When BaGeF4 [P4/nmm] is calculated with r²SCAN+rVV10 shifted to the HSE06 gap, the refractive index at long wavelengths is 1.72, the electronic permittivity is 2.94, the refractive index at 589 nm is 1.74, the birefringence at long wavelengths is 0.073, the birefringence at 589 nm is 0.085 and the Abbe number is 35.
We ran r²SCAN shifted to the HSE06 gap on Au$_{4}$PbP$_{10}$ [No. 160] and found that its refractive index at long wavelengths is 3.70, its electronic permittivity is 13.7, its refractive index at 589 nm is 4.78, its birefringence at long wavelengths is 0.039, its birefringence at 589 nm is 0.145 and its onset of direct absorption at 1 per μm is 1.59 eV.
When Cs$_{2}$LiAlBi$_{2}$ [No. 72] is calculated with r²SCAN+rVV10 shifted to the HSE06 gap, the refractive index at long wavelengths is 2.97, the electronic permittivity is 8.82, the refractive index at 589 nm is 3.68, the birefringence at long wavelengths is 0.280, the birefringence at 589 nm is 0.326 and the onset of direct absorption at 1 per μm is 1.47 eV.
We ran r²SCAN shifted to the HSE06 gap on Ba4(HF2)(PF6)3F4 [P-1] and found that its refractive index at long wavelengths is 1.45, its electronic permittivity is 2.10, its refractive index at 589 nm is 1.45, its birefringence at long wavelengths is 0.030, its birefringence at 589 nm is 0.031 and its Abbe number is 110.
When AgAuI2Cl2 [C2/c] is calculated with r²SCAN+rVV10 shifted to the HSE06 gap, the refractive index at long wavelengths is 2.86, the electronic permittivity is 8.18, the refractive index at 589 nm is 4.17, the birefringence at long wavelengths is 0.696, the birefringence at 589 nm is 2.146 and the onset of direct absorption at 1 per μm is 1.67 eV.
When Pm$_{3}$TmS$_{6}$ [No. 148] is calculated with r²SCAN+rVV10 shifted to the HSE06 gap, the refractive index at long wavelengths is 2.34, the electronic permittivity is 5.49, the refractive index at 589 nm is 2.47, the birefringence at long wavelengths is 0.035, the birefringence at 589 nm is 0.037 and the Abbe number is 15.
We ran r²SCAN+rVV10 shifted to the HSE06 gap on antimony trichloride difluoride [No. 82] and found that its refractive index at long wavelengths is 1.70, its electronic permittivity is 2.89, its refractive index at 589 nm is 1.73, its birefringence at long wavelengths is 0.005, its birefringence at 589 nm is 0.006 and its Abbe number is 27.
We ran r²SCAN+rVV10 shifted to the HSE06 gap on KTcCl$_{5}$ [No. 2] and found that its refractive index at long wavelengths is 2.05, its electronic permittivity is 4.21, its refractive index at 589 nm is 2.18, its birefringence at long wavelengths is 0.051, its birefringence at 589 nm is 0.050 and its onset of direct absorption at 1 per μm is 2.92 eV.
When TlSc$_{2}$F$_{7}$ [No. 65] is calculated with r²SCAN shifted to the HSE06 gap, the refractive index at long wavelengths is 1.63, the electronic permittivity is 2.66, the refractive index at 589 nm is 1.65, the birefringence at long wavelengths is 0.018, the birefringence at 589 nm is 0.021 and the Abbe number is 53.
We ran r²SCAN shifted to the HSE06 gap on AgBiZnF$_{6}$ [No. 163] and found that its refractive index at long wavelengths is 1.65, its electronic permittivity is 2.73, its refractive index at 589 nm is 1.68, its birefringence at long wavelengths is 0.056, its birefringence at 589 nm is 0.058 and its Abbe number is 40.
We ran r²SCAN+rVV10 shifted to the HSE06 gap on KBiCdCl$_{6}$ [No. 163] and found that its refractive index at long wavelengths is 1.84, its electronic permittivity is 3.40, its refractive index at 589 nm is 1.89, its birefringence at long wavelengths is 0.034, its birefringence at 589 nm is 0.038 and its Abbe number is 24.
We ran r²SCAN+rVV10 shifted to the HSE06 gap on C$_{8}$H$_{18}$N$_{2}$NiP$_{2}$S$_{2}$ [No. 14] and found that its refractive index at long wavelengths is 1.79, its electronic permittivity is 3.20, its refractive index at 589 nm is 1.83, its birefringence at long wavelengths is 0.216, its birefringence at 589 nm is 0.235 and its Abbe number is 27.
We ran r²SCAN shifted to the HSE06 gap with spin–orbit coupling on Ra$_{3}$SrTe$_{4}$ [No. 65] and found that its refractive index at long wavelengths is 2.30, its electronic permittivity is 5.30, its refractive index at 589 nm is 2.51, its birefringence at long wavelengths is 0.004, its birefringence at 589 nm is 0.007 and its onset of direct absorption at 1 per μm is 2.45 eV.
We ran r²SCAN shifted to the HSE06 gap on Na3Tl2InO6 [C2/m] and found that its refractive index at long wavelengths is 2.05, its electronic permittivity is 4.19, its refractive index at 589 nm is 2.15, its birefringence at long wavelengths is 0.108, its birefringence at 589 nm is 0.119 and its onset of direct absorption at 1 per μm is 2.89 eV.
We ran r²SCAN+rVV10 shifted to the HSE06 gap on CeAg3Cl7 [Cm, no. 8] and found that its refractive index at long wavelengths is 2.21, its electronic permittivity is 4.89, its refractive index at 589 nm is 2.32, its birefringence at long wavelengths is 0.073, its birefringence at 589 nm is 0.791 and its onset of direct absorption at 1 per μm is 1.47 eV.
When Sr$_{2}$ZnZrS$_{5}$ [No. 36] is calculated with r²SCAN shifted to the HSE06 gap, the refractive index at long wavelengths is 2.46, the electronic permittivity is 6.04, the refractive index at 589 nm is 2.68, the birefringence at long wavelengths is 0.125, the birefringence at 589 nm is 0.173 and the onset of direct absorption at 1 per μm is 2.19 eV.